Calculated properties

mBEEF gives the (001) surface of BaZnSn2 (Cmcm) (9.5 Å film) a work function of 3.64 eV.